Q: What does r2SCAN give for Zr6AgAs2 in P-62m?
A: The nearest neighbours (Zr–Ag) is 2.73 Å and the nearest neighbours (Zr–As) is 2.81 Å.